Compound & Symmetry & System & Theory & Result \\
\hline
Pb$_8$STe$_7$ & #2 & neutral vacant tellurium site (Va$_\text{Te}$) (site 4 of 4), 32-atom host supercell, chemical potentials taken from the elemental phases & r2SCAN & formation energy 2.3 eV \\
AgNi$_3$La$_2$Si$_4$ & #115 & neutral silver antisite on the silicon site (Ag$_\text{Si}$) (site 1 of 3), 30-atom host supercell, chemical potentials taken from the elemental phases & PBEsol & formation energy 2.0 eV \\
FeB & #63 & - & PBEsol+DMFT & largest lasting moment of a d shell in the paramagnet 0.800 μB; largest instantaneous moment of a d shell 1.837 μB \\
NiTiSc & #62 & (001) face, d$_{slab}$ = 11.0 Å & HISS & work function 2.7 eV \\